{"formula": "reaction Me-amd* + O* → CH3NC(CH3)NCH2* + OH* on Ru(10-15)", "case": "Me-amd: N,N'-dimethylacetamidinate", "xc": "harmonic transition-state theory on r2SCAN+rVV10//rev-vdW-DF2", "remark": "the same calculation in rev-vdW-DF2 missed its lab check on barriers", "log10 of the forward reaction rate per site in s⁻¹ at unit coverages and 200 °C": -3.6, "log10 of the forward reaction rate per site in s⁻¹ at unit coverages and 300 °C": -0.9, "log10 of the forward reaction rate per site in s⁻¹ at unit coverages and 400 °C": 1.1, "common logarithm of the rate constant of the back reaction in s⁻¹ per site, at 300 °C and unit coverages": 0.8}
{"formula": "gas-phase dissociative electron attachment e⁻ + Si(tBu)Cl2 → Si(tBu)Cl⁻ + Cl", "xc": "PBE0-D3(BJ)//ωB97X-D3(BJ)", "remark": "not checked against measurements", "thermochemical threshold Eth(0 K) [eV]": 2.51}
{"formula": "reaction of the SiGe oxide model cluster GeF3-OSiH3 with HF and H3O⁺ in water that breaks the Ge–O bond", "case": "3 further explicit waters, etchant at 1 mol/L, its parts already together, associative path", "xc": "PBE0-D3(BJ)/SMD//B3LYP-D4", "remark": "this method missed its lab check; in ωB97M-V/SMD it lies below a neighboring minimum, so is no barrier from that side", "ΔG(separated reactants → H-transfer TS3) at 25 °C [kJ mol⁻¹]": -13.9}
{"formula": "gas-phase dissociative ionization e⁻ + HfCp2(OH) → HfCp2 + OH⁺ + 2 e⁻", "xc": "B2GP-PLYP-D3(BJ)//ωB97X-D3(BJ)", "remark": "not checked against measurements; a ground state's spin is unsure", "thermochemical threshold Eth(0 K) [eV]": 18.49}
{"formula": "CH3CH2CH adspecies on the Si termination of TaSi2(10-12)", "xc": "rev-vdW-DF2", "nearest surface Si distance from adsorbate C [Å]": 1.91, "nearest surface Ta distance from adsorbate C [Å]": 2.54, "nearest surface Ta distance from adsorbate H [Å]": 2.10, "maximum C-H bond length within the adsorbate [Å]": 1.15, "longest intra-adsorbate C-C bond length [Å]": 1.55}
{"formula": "gas-phase reaction [InMe2(SMe)]2 → 2 InMe2(SMe)", "xc": "ωB97M-V//PBE0-D3(BJ)", "remark": "not checked against measurements", "enthalpy of dissociation at 298 K [kJ mol⁻¹]": 158.1, "free energy change ΔG for the reaction at 298 K, 1 bar [kJ mol⁻¹]": 94, "free energy change ΔG for the reaction at 500 K, 1 bar [kJ mol⁻¹]": 52, "free energy change ΔG for the reaction at 700 K, 1 bar [kJ mol⁻¹]": 11}
{"formula": "bare m-HfO2(-111) surface", "case": "C atom (in C9H24HfN3; bonded to 2 H, N and C; one of 3 alike) of the adsorbed product of the step Hf(NEtMe)4 → Hf(NEtMe)3* + NEtMe*, coverage 0.76 per nm²", "xc": "PBEsol ΔSCF on r2SCAN+rVV10 geometries", "remark": "not checked against measurements; the product may have lower forms", "C 1s chemical shift referenced to the carbon atom bonded to 2 H, N and C in the free tetrakis(ethylmethylamido)hafnium molecule [eV]": 0.17}
{"formula": "Be-doped tetragonal (P42/nmc) ZrO2 with Be on 3.12% of cation sites and compensating vacancies on 1.56% of O sites", "case": "stress-free, one quasi-random Zr31BeO63 cell", "xc": "hybrid DFT (HSE06)", "remark": "the same calculation in r2SCAN+rVV10 missed its lab check; the tetragonal cell is distorted, and is tetragonal only on average; the cell is held, and may deform if free", "mean static dielectric constant at fixed strain": 33.8, "smallest principal value of εr^S (static)": 21.8, "intermediate principal value of the clamped static dielectric tensor": 36.4, "largest principal static dielectric constant at fixed strain": 43.3}
{"formula": "polar orthorhombic (Pca21) Hf0.5Zr0.5O2 with La on 18.8% of the cation sites and compensating vacancies on 4.69% of the O sites", "case": "stress-free, one quasi-random Hf13Zr13La6O61 cell", "xc": "r2SCAN+rVV10", "remark": "not checked against measurements; the polar phase is strongly distorted", "polycrystalline bulk modulus in the Hill approximation [GPa]": 193, "isotropic aggregate shear modulus, (GV + GR)/2 [GPa]": 79}
{"formula": "the gas-phase reaction Rh(C5Me5)(cod) + NH3 → Rh(NH2)(cod) + C5Me5H", "case": "cod: 1,5-cyclooctadiene", "xc": "PBE0-D3(BJ)", "remark": "not checked against measurements; the saddle lies below the separated products; the barrier from the reactants' complex may be much higher", "single-step enthalpy of the transition state relative to separated reactants at 298 K [kJ mol⁻¹]": 172.4, "activation entropy ΔS‡ at 298 K and 1 bar, elementary step, referenced to the isolated reactants [J/(mol K)]": -167}
{"formula": "hafnium-alloyed rutile TiO2 containing 4 Hf in place of Ti per 8 formula units", "case": "one quasi-random cell, stress-free, space group Cm, the ideal rutile cell's axes a ≤ b", "xc": "DFT-PBEsol", "remark": "the same calculation in r2SCAN+rVV10 missed its lab check; the cell is polar, so this may be a frozen ferroelectric's response; undoped rutile TiO2 comes out much too soft", "soft phonon frequency for polarization along a [cm^-1]": 168, "soft-mode frequency (E ∥ b) [cm^-1]": 168, "soft-mode wavenumber along c [cm^-1]": 74, "relative contribution of the soft mode to the lattice dielectric constant along a": 0.47, "fraction of the b-axis ionic permittivity due to the soft mode": 0.47, "relative weight of the soft mode in the phonon part of the permittivity (E ∥ c)": 0.46}
{"formula": "H interstitial in amorphous In-Ga-Zn-O (In:Ga:Zn = 3:1:2)", "case": "charge -1, as a hydroxyl whose O is bonded to Zn at 2.14 Å, In at 2.22 Å, Zn at 2.23 Å, with the next O 2.83 Å from H", "xc": "DFT (r2SCAN)", "remark": "a learned potential made the glass; this method's wavenumbers just missed their lab check", "harmonic O-H stretching frequency [cm^-1]": 3712, "R_O-H [Å]": 0.965, "Bader charge of the hydrogen atom [e]": 0.55}
{"formula": "gaseous furan", "xc": "binary-encounter-Bethe (BEB) theory on Hartree-Fock orbitals with an ωB97M-V threshold", "remark": "not checked against measurements", "electron energy at which the ionization cross section peaks [eV]": 80}
{"formula": "reduced-density amorphous InGaZnO4 (ρ = 5.24 g cm⁻³)", "case": "In atom (bonded to 5 O; to 6 O without the defect; 2.55 Å from the defect) at an O vacancy holding one H (charge -1; as H on metal; the missing O was bonded to 2 In, 1 Ga and 1 Zn; nearest metals Zn at 1.8 Å, Ga at 1.9 Å, In at 2.0 Å, In at 2.6 Å and In at 3.8 Å)", "xc": "DFT (r2SCAN)", "remark": "not checked against measurements; a learned potential made the glass; it may ionize in a larger cell; metals trap two of the electrons, and in HSE06 such forms are almost never as stable as charge +1; without the cell's charged background, about 0.2 eV higher per unit of positive charge; with the core hole its sign may differ", "initial-state ΔBE(In 1s) vs. the In mean in the defect-free film [eV]": 0.43, "initial-state chemical shift of the In 1s XPS binding energy from the same atom's defect-free value [eV]": 0.01}
{"formula": "aqueous cleavage of the Si-As bond of SiH2(OH)-AsH2 (a cluster model of arsenic-doped silicon) by HF", "case": "3 further explicit waters, etchant at 1 mol/L, associative path", "xc": "LC-ωPBE-D3(BJ)/SMD//B3LYP-D4", "remark": "this method missed its lab check", "largest free energy barrier at 25 °C measured from the reactants or any preceding minimum [kJ mol⁻¹]": 54.4, "log₁₀(k_TST/s⁻¹) per bond (25 °C, [etchant] = 1 M)": 3.3}
{"formula": "antiphase boundary on (1 1 1) with displacement vector 1/2[1 -1 0] in L12 Al3Lu", "xc": "r2SCAN + Landauer transport", "remark": "this method missed its lab check on pure metals' clean boundaries", "AR [fΩ m²]": 1.26, "⟨R⟩, average electron reflection probability [%]": 40.6, "conductance per area from the Landauer formula [×10¹⁵ S/m²]": 0.3229}
{"formula": "a free-standing (001) film of 6 cation layers cut from tetragonal (P42/nmc) ZrO2", "case": "indexed on a 3.6 × 3.6 × 5.2 Å cell, with 2 × (O added as a peroxide) on each face per 26 Å² cell", "xc": "LDA on r2SCAN+rVV10 geometries", "remark": "not checked against measurements", "specific surface energy (mean of both faces, relative to the crystal and free O2 at 0 K) [J m⁻²]": 1.5, "excess energy over the bulk monoclinic (P21/c) polymorph and free O2 molecules at 0 K [meV per cation]": 445.3, "energy of the parent bulk crystal relative to the bulk monoclinic (P21/c) phase [meV per cation]": 54.7, "oxygen adsorption energy E_ads per adatom in the peroxo configuration, with respect to the clean film and O2 (exothermic if negative) [eV]": -0.171, "absolute value of the vacuum-level discontinuity across the film [eV]": 0.00}
{"formula": "β-phase Si3N4(0001) with 6.0 OH and 6.0 NH per square nanometre and BCl3 adsorbed on it", "case": "coverage 0.67 per nm², intact", "xc": "r2SCAN+rVV10", "remark": "the surface is metastable, as it has a lower form; a bond of the surface opens", "minimum B-O distance between adsorbate B and surface O [Å]": 1.42, "shortest O-H···Cl hydrogen bond length, from surface H to acceptor Cl [Å]": 2.15, "maximum change in B–Cl bond length upon adsorption [Å]": 0.247}
{"formula": "the reactant complex of the gas-phase insertion Pt(CH3)2(cod) + SiF2 → Pt(SiF2CH3)(CH3)(cod)", "case": "singlet; cod: 1,5-cyclooctadiene", "xc": "ωB97X-D3(BJ)", "interatomic distance R(Pt-C) for the bond cleaved during the reaction [Å]": 2.06, "platinum-carbon bond order from Mayer analysis for the bond that the reaction breaks": 0.96, "separation of the platinum and silicon atoms between which the reaction forms a bond [Å]": 2.65, "Mayer bond index of the Pt-Si bond that the reaction creates": 0.62, "separation of the silicon and carbon atoms between which the reaction forms a bond [Å]": 3.15, "Mayer bond index of the Si-C bond that the reaction creates": 0.04}
{"formula": "(OH + H)/AlN(10-10) at full coverage (one OH atop each surface Al, one H atop each surface N)", "case": "band of the N-H stretch of weakly hydrogen-bonded NH bonded to three Al (6 modes per cell), 0.9 nm² cell", "xc": "DFT-PBEsol", "intensity-weighted average harmonic wavenumber [cm^-1]": 3208}
{"formula": "unsupported (101) nanosheet comprising 12 cationic layers of orthorhombic Pca21-Hf0.5Zr0.5O2", "case": "polar axis c, Hf and Zr in alternate planes, with 1 × (OH⁻ added on the positive face and H⁺ added on the negative face) per 37 Å² cell", "xc": "one-shot HSE06 on r2SCAN+rVV10 orbitals and geometries", "remark": "not checked against measurements; sensitive to the arrangement of H; the k-mesh can miss a band edge", "IP of the P+ surface [eV]": 7.01, "E_vac − E_VBM at the negative polar surface [eV]": 6.58, "electron affinity (EA) on the face with positive polarisation charge [eV]": 1.75, "electron affinity of the negative polar surface [eV]": 1.33, "computed band-gap energy (counting any surface states) [eV]": 5.2}
{"formula": "a free-standing (-201) film of 6 cation layers cut from β (C2/m) Ga2O3", "case": "indexed on a 12.2 × 3.0 × 5.8 Å cell, at -2% biaxial strain, bare", "xc": "r2SCAN+rVV10", "remark": "not checked against measurements; the k-mesh can miss a band edge", "Eea relative to the bulk conduction-band edge (mean of both sides) [eV]": 5.30}
{"formula": "gas-phase electron-impact dissociative ionization e + GaH3(AsH3) → GaH2(AsH3)⁺ + H + 2e", "xc": "r2SCAN-D4//ωB97X-D3(BJ)", "remark": "not checked against measurements", "thermochemical threshold Eth(0 K) [eV]": 9.42}
{"formula": "Si-I", "case": "Ge-N pair (Ge_Si–N_i), charge +1, Cs symmetry", "xc": "RPBE at r2SCAN's lattice", "shortest defect bond length d_N-Si from a single-k-point calculation in the 64-site supercell [Å]": 1.713}
{"formula": "ZrSiO4 glass", "case": "reaction Si-O + H2O → Si-OH + H-O of one molecule with one Si-O bond, at one 1.62 Å bond picked for a low product, with the attacked Si bonded to 4 O, and the leaving O to 1 Si and 2 Zr at angles of 90° and 171° to the bond", "xc": "rev-vdW-DF2 on r2SCAN+rVV10 geometries", "remark": "not checked against measurements; a learned potential made the glass; other bonds change too; the search is unsure in glasses with a metal", "ΔE(free molecule + empty glass → pre-reaction complex) [eV]": -0.53}
{"formula": "zinc-blende GeSi", "sg": "F-43m", "case": "B on Ge's site, ordered model, charge -1, no free-carrier scattering, 1e20 defects/cm³", "xc": "HSE06 (partly with r2SCAN force constants) + T-matrix and Boltzmann transport", "remark": "the same calculation in r2SCAN missed its lab check on dopants that give free carriers; the real, disordered material conducts heat much less well", "LTC at 300 K with a 20 nm boundary MFP [W m⁻¹ K⁻¹]": 8.22, "LTC at 300 K with a 100 nm boundary MFP [W m⁻¹ K⁻¹]": 18.6, "LTC at 300 K with a 1000 nm boundary MFP [W m⁻¹ K⁻¹]": 41.7}
{"formula": "the gas-phase reaction MoOF4 + Si(NH2)(OSiH3)3 → Mo(NHSi(OSiH3)3)(OH)F4", "case": "second reactant: a molecular model of an amino group on oxide; surface modeled: silicon oxynitride", "xc": "r2SCAN-D4//ωB97X-D3(BJ)", "remark": "not checked against measurements", "ΔH‡(298 K) relative to separated reactants on the singlet surface [kJ mol⁻¹]": 110.3}
{"formula": "SiClF3 adsorbate on a Ni/Si-terminated NiSi(010) slab (bulk axes b < a < c)", "xc": "detailed balance with unit sticking on r2SCAN+rVV10//rev-vdW-DF2", "remark": "the same calculation in rev-vdW-DF2 missed its lab check on binding energies", "common logarithm of the desorption rate coefficient k_des in s⁻¹ at 200 °C": 12.8, "common logarithm of the desorption rate coefficient k_des in s⁻¹ at 300 °C": 13.1, "common logarithm of the desorption rate coefficient k_des in s⁻¹ at 400 °C": 13.4}
{"formula": "reaction Nb(CH3O)5(g) + Si2H6(g) → NbSi2(s) + 5 CO(g) + 21/2 H2(g)", "xc": "optB88-vdW//rev-vdW-DF2", "remark": "this method missed its lab check, putting depositions too far uphill", "reaction energy (electronic) [eV]": 9.39, "ΔG at 200 °C with each gas at 1 bar [eV]": -0.61, "ΔG at 300 °C with each gas at 1 bar [eV]": -2.29, "ΔG at 400 °C with each gas at 1 bar [eV]": -3.97}
{"formula": "gaseous GaCl(NEtMe)⁻", "case": "singlet, anion of: chloro(ethylmethylamido)gallium", "xc": "ωB97X-D3(BJ)", "charge on the Ga atom from Hirshfeld population analysis (HPA) [e]": -0.07, "charge on the Cl atom from Hirshfeld population analysis (HPA) [e]": -0.46, "Hirshfeld group charge of the methylethylamido (NMeEt) ligand [e]": -0.46}
{"formula": "clean MgO(100) surface", "case": "C atom (bonded to 3 H and N; one of 6 alike) of intact adsorbed ZrCp(NMe2)3, coverage 0.71 per nm²", "xc": "PBEsol ΔSCF on r2SCAN+rVV10 geometries", "remark": "not checked against measurements; a bond of the surface opens", "C 1s binding energy shift with respect to C bound to 3 H and one N in gas-phase CpZr(NMe2)3 [eV]": -0.70}
{"formula": "Al_i in amorphous Ru70Ta30", "case": "relaxed from the largest voids, mean over sites", "xc": "PBEsol on r2SCAN geometries", "remark": "not checked against measurements; a learned potential made the glass", "formation energy with μ_Al = E(bulk Al) [eV]": -0.70, "saddle-point energy of the lowest-barrier hop relative to bulk Al [eV]": 0.65}